Calculated properties

Within r2SCAN, Ba3Ni2Sn7 intermetallic [Cmmm] is found to have a calculated band-gap energy of 0.0 eV.

Within r2SCAN+rVV10, Cs2MgS2 (cesium magnesium sulfide) [Ibam] is found to have an energy separation between the two highest valence bands of 0.24 eV.